Pb2SeTe (space group R-3m); SCAN (remark: doubtful: it includes the strain energy of another functional's geometry); energy of formation -0.47 eV/atom
TiNbC2 (space group P4/mmm); PBEsol; density of states within about 0.2 eV of the Fermi level 0.317 states/eV per atom; mean Fermi velocity 6.305 10⁵ m/s; shear modulus (Hill average) 213.2 GPa; Young's modulus (Hill average) 515.7 GPa; elastic constant C11 570.0 GPa; elastic constant C12 194.1 GPa